Simulation summary

intermetallic V$_5$Ru$_2$Ir (I4/mmm), 99Ru Mössbauer resonance; DFT (r2SCAN); ruthenium isomer shift referenced to metallic ruthenium 0.08 mm/s; Mössbauer quadrupole coupling of ruthenium -0.04 mm/s; electric field gradient V$_{zz}$ at Ru -0.46 ×10²¹ V/m²; η of the EFG at Ru 0.00
C$_{26}$H$_{38}$Cl$_2$N$_2$O$_4$Ru$_2$ (P$\bar{1}$), 99Ru Mössbauer resonance; r2SCAN+rVV10; ruthenium isomer shift referenced to metallic ruthenium -0.57 mm/s; Mössbauer quadrupole coupling of ruthenium 0.56 mm/s; electric field gradient V$_{zz}$ at Ru 7.23 ×10²¹ V/m²; η of the EFG at Ru 0.71
intermetallic Ru$_2$Ga (I4/mmm), 99Ru Mössbauer resonance; DFT (r2SCAN); ruthenium isomer shift referenced to metallic ruthenium -0.17 mm/s; Mössbauer quadrupole coupling of ruthenium -0.09 mm/s; electric field gradient V$_{zz}$ at Ru -1.19 ×10²¹ V/m²; η of the EFG at Ru 0.00
ruthenium tantalum sulfide (RuTa$_3$S$_6$) (P6$_3$22), 99Ru Mössbauer resonance; DFT (r2SCAN); ruthenium isomer shift referenced to metallic ruthenium -0.68 mm/s; Mössbauer quadrupole coupling of ruthenium 0.27 mm/s; electric field gradient V$_{zz}$ at Ru 3.47 ×10²¹ V/m²; η of the EFG at Ru 0.00
europium ruthenium oxide (Eu$_6$RuO$_{12}$) (R$\bar{3}$), 99Ru Mössbauer resonance; DFT (r2SCAN); ruthenium isomer shift referenced to metallic ruthenium 0.09 mm/s; Mössbauer quadrupole coupling of ruthenium 0.35 mm/s; electric field gradient V$_{zz}$ at Ru 4.47 ×10²¹ V/m²; η of the EFG at Ru 0.00
Y2Mg17Ru4 (I-42m), 99Ru Mössbauer spectrum; DFT (r2SCAN); ruthenium isomer shift referenced to metallic ruthenium -0.26 mm/s; Mössbauer quadrupole coupling of ruthenium 0.90 mm/s; electric field gradient V$_{zz}$ at Ru 11.7 ×10²¹ V/m²; η of the EFG at Ru 0.12
NdRu₂Ge₂ (I4/mmm), 99Ru Mössbauer resonance; DFT (r2SCAN); ruthenium isomer shift referenced to metallic ruthenium -0.46 mm/s; Mössbauer quadrupole coupling of ruthenium 0.33 mm/s; electric field gradient V$_{zz}$ at Ru 4.28 ×10²¹ V/m²; η of the EFG at Ru 0.00
intermetallic Y$_2$NiRuAl (Imm2), 99Ru Mössbauer resonance; DFT (r2SCAN); ruthenium isomer shift referenced to metallic ruthenium 0.03 mm/s; Mössbauer quadrupole coupling of ruthenium -0.98 mm/s; electric field gradient V$_{zz}$ at Ru -12.6 ×10²¹ V/m²; η of the EFG at Ru 0.59